| compound | space group | case | method | remark | result |
|---|---|---|---|---|---|
| clean (100)-oriented tungsten surface | - | one impact of a neutral 15 eV He atom, incident along the normal, on a line that passes 0.77 Å from W at the top and 1.23 Å from W 1.5 Å below the top, slab at 0 K | r2SCAN molecular dynamics | one trajectory, not a mean | kinetic energy of the atoms that stay (at the run's end, after 99 fs) 0.25 eV; gain in potential energy (at the run's end, after 99 fs) 0.55 eV; energy carried off by the damping that stands for the surrounding solid (at the run's end, after 99 fs) 0.01 eV |
| V_O–N complex near the a-HfO$_2$/a-InGa$_3$Zn$_2$O$_8$ interface | - | depth in a-HfO$_2$ = 0.1 Å, relative to interface 2 | HSE | one site in one model | net spin moment (charge state +2) 1 μB; length of the N atom's shortest bond, to O (charge state +2) 1.323 Å; intrinsic atomic orbital (IAO) charge of the N atom (charge state +2) -0.49 e; largest Hirshfeld spin of one atom, on N (charge state +2) 0.48 μB |
| bare Ru(0001) | - | (cyclopentadienyl)tris(dimethylamido)hafnium adsorbed on a full inhibitor layer of trimethylamine (bound by NMe3 → C3H8N* + ½ H2; 3.2 per nm²), less one molecule per cell,, 1.57 nm² cell | rev-vdW-DF2//r2SCAN+rVV10 | not checked against measurements | molecular adsorption energy (negative if bound) -0.88 eV |
| low-cristobalite SiO$_2$ (101) facet terminated by single silanols at 4.9/nm² | - | C atom (in C7H15N2, which has no bond to the surface; bonded to 3 H and C; one of 2 alike) of reacted N,N'-dimethyl-2,4-pentanediimine (enamine) (turned into C7H15N2 (with H from the slab, with no bond to the surface)), surface concentration Γ = 0.61 nm⁻² | r2SCAN on r2SCAN+rVV10 geometries | other products may be lower | Bader charge of C (ground state) 0.04 e; Bader charge of C (with the core hole, counting its charge) -1.12 e; adsorbate's gain of Bader electrons with the core hole (which overstates the charge transfer) 0.06; range of the initial-state C 1s shifts over the like atoms (highest less lowest) 0.11 eV |
| gas-phase dissociative ionization e⁻ + GaMe2(OSiH3) → GaMe2 + SiH3O⁺ (rearranged) + 2 e⁻ | - | - | r2SCAN-D4//ωB97X-D3(BJ) | not checked against measurements | thermochemical threshold energy at 0 K 11.10 eV |
| TaN | P-6m2 | WC-type structure, under a constant hydrostatic pressure of 8 GPa, in tension along [0001], other stresses relaxed, stress and strain counted from the hydrostatic state | RPBE | - | true tensile stress (at 1% tensile strain) 7.54 GPa; true tensile stress (at 2.5% tensile strain) 18.2 GPa; true tensile stress (at 5% tensile strain) 34.5 GPa; true tensile stress (at 7.5% tensile strain) 49.0 GPa; true tensile stress (at 10% tensile strain) 62.0 GPa; true tensile stress (at 12.5% tensile strain) 73.4 GPa |
| InGaZnO$_4$ (IGZO) | P2/m | vacant Zn site complexed with a vacant Zn site, Ga and Zn ordered in rows, charge -1, spin 1/2, about C1 symmetry, nucleus: O with 1 O at 1.31 Å and 1 Ga at 2.00 Å, 1.31 Å from the atom with the most spin | HSE | - | principal ¹⁷O hyperfine value (smallest in size) 35.2 MHz; principal ¹⁷O hyperfine value (middle in size) 40.8 MHz; principal ¹⁷O hyperfine value (largest in size) -208 MHz; core-polarization part of the isotropic ¹⁷O hyperfine coupling 68.1 MHz |
| N_O defect in a-In-Ga-Zn-O with a cation ratio of In:Ga:Zn = 4:1:1 | - | in place of an O atom that had three In neighbors at 2.07, 2.10 and 2.23 Å, Fermi level at the bottom of the conduction band, with 1/2 N$_2$ and 1/2 O$_2$ as references | r²SCAN | a learned potential made the glass; not checked against measurements, and a related check on crystals missed; a single hole may be bound too weakly; one site in one model | formation energy (charge 0) 4.69 eV |
| product complex of the gas-phase ligand exchange Ti(N(CH3)2)4 + AlH(CH3)2 → TiH(N(CH3)2)3 + Al(N(CH3)2)(CH3)2 | - | spin multiplicity 1 | ωB97X-D3(BJ) | - | entropy at 298 K and 1 bar relative to the separated reactants -233.1 J/(mol K); N-Al distance (additional bond between the two reactants) 1.95 Å; N-Al Mayer bond order (additional bond between the two reactants) 0.56; total Hirshfeld charge on the first reactant's atoms 0.17 e |
| originally adsorbate-free (111) facet of bixbyite In$_2$O$_3$ after an uptake of 1.7 HF per nm² | - | removal of one surface atom as H2O(g), surface unit cell of 1.78 nm² | RPBE//r2SCAN+rVV10 | not checked against measurements; an upper bound | removal energy (at the easiest site found, with any ligands taken from the surface) 1.88 eV |
| Se_Sn in free-standing monolayer 1T-SnSe$_2$ | - | - | HSE | the defect holds the carrier little better than the perfect sheet does; an unsure charge correction; a charge is only barely stable; such values missed their lab check | transition level above valence band (+2/0) 0.03 eV; transition level below conduction band (+2/0) 1.49 eV; transition level relative to the vacuum level (+2/0) -6.55 eV |
| Rh growth on Rh(111) by thermal ALD, half-cycle A: Rh(acac)(CO)$_2$, half-cycle B: HCHO | - | doses: 10 Pa for 2 s then 100 Pa for 10 s, with 5 s purges, acac: acetylacetonate | a mean-field microkinetic model on RPBE//rev-vdW-DF2 (worse than guessing on published processes) | this model missed its lab check; the model has no sink for the precursor's carbon, so any that stays limits growth; saturation is unsure, as dense layers rebuild the surface; no growth of Rh, with solid C favoured; that may be false, as this functional puts deposition too far uphill | net Rh growth per cycle (100 °C) 0.00 atoms/nm²; net Rh growth per cycle (200 °C) 0.00 atoms/nm²; net Rh growth per cycle (300 °C) 0.0060 atoms/nm²; net Rh growth per cycle (400 °C) 0.031 atoms/nm² |
| isolated slab with 8 metal-atom layers built from bulk ferroelectric Pca21 ZrO$_2$ in the (001) orientation | - | c as the polar axis, 1×2 slab, 1 O²⁻ removed from the negative side and placed on the positive side in each 53 Å² cell | r2SCAN+rVV10 | not checked against measurements | effective coordination number in cation layer 7 (counted from the polarization's positive face) 6.4; effective coordination number in cation layer 8 (counted from the polarization's positive face) 5.1 |
| H$_2$/h-BN (single molecule, free-standing monolayer, vacancy of one N and its three neighbours, 6 rim atoms replaced by O) | - | at the transition state for permeation | r2SCAN+rVV10 | - | harmonic wavenumber of the guest with the sheet held still (highest mode) 4540 cm-1; harmonic wavenumber of the guest with the sheet held still (2nd highest mode) 589 cm-1; harmonic wavenumber of the guest with the sheet held still (3rd highest mode) 578 cm-1; harmonic wavenumber of the guest with the sheet held still (4th highest mode) 292 cm-1; harmonic wavenumber of the guest with the sheet held still (5th highest mode, negative if imaginary) -141 cm-1; imaginary wavenumber along the path with the sheet held still 297 cm-1 |
| junction of two bcc Mo(110) electrodes separated by O at 7.1 atoms per nm² | - | stack given from the bottom upwards, close-packed rows aligned | PBEsol + Landauer transport | the same calculation in r2SCAN missed its lab check on sharp joins of pure metals; an idealized interface; a lower structure may exist | specific resistance 0.874 fΩ m²; mean electron reflection probability 51.1 %; Landauer conductance per area 0.5842 ×10¹⁵ S/m² |
| bare W(110) versus amorphous Si3N4 with 4.3 NH2 and 4.3 NH per nm² | - | initial uptake of dicarbonyl(methylcyclopentadienyl)(nitrosyl)molybdenum after the inhibitor acetic acid (100 Pa; a full layer wherever it stays), precursor at 10 Pa | transition-state theory on r2SCAN+rVV10 (no better than guessing on published processes) | this method missed its lab check on sticking probabilities; first steps on ideal surfaces, not a film's selectivity; one patch of a glass that a learned potential made; the slab has a lower form; this approach missed its lab check on selectivity; uptake on Si3N4 may be too high; uptake on W(110) is rough | log10 of the uptake rate on W(110) over that on Si3N4 (150 °C) -4.2; log10 of the uptake rate on W(110) over that on Si3N4 (250 °C) -4.0; log10 of the uptake rate on W(110) over that on Si3N4 (350 °C) -3.9 |